Calculated properties

HSE06 hybrid DFT predicts that a platinum interstitial defect in wurtzite GaN (charge +3, spin 1/2, about C1 symmetry, nucleus: Ga with 4 N at 1.82 to 2.09 Å and 1 Pt at 2.40 Å, 2.4 Å from the atom with the most spin) (remark: this charge is never the stable one; the isotropic part lacks core polarization) has a gallium-69 contact hyperfine constant of -29.5 MHz and a dipolar hyperfine coupling T(⁶⁹Ga) (A∥ = A_iso + 2T) of 1.37 MHz. PBEsol on HSE06 geometries predicts that the complex formed by a gallium-on-arsenic antisite defect and a nitrogen substitutional on arsenic in zincblende GaAs (charge 0, spin 1, about Cs symmetry, nucleus: Ga with 3 As at 2.46 to 2.47 Å and 1 Ga at 2.48 Å, 2.48 Å from the atom with the most spin) (remark: the ground state is unsure; the isotropic part lacks core polarization) has a gallium-69 contact hyperfine constant of 79.9 MHz and a dipolar hyperfine coupling T(⁶⁹Ga) (A∥ = A_iso + 2T) of 8.96 MHz. r2SCAN on HSE06 geometries gives a niobium substitutional on gallium in beta-Ga₂O₃ (charge +1, spin 1/2, on the Ga site with 6 O at a mean 2.00 Å, about Cs symmetry, nucleus: Ga with 6 O at 1.92 to 2.08 Å, 3.12 Å from the atom with the most spin, mean of 2 alike) (remark: the isotropic part lacks core polarization; in a test radical the isotropic part was over 25% off the all-electron value) a gallium-69 contact hyperfine constant of 267 MHz and a dipolar hyperfine coupling T(⁶⁹Ga) (A∥ = A_iso + 2T) of 2.37 MHz.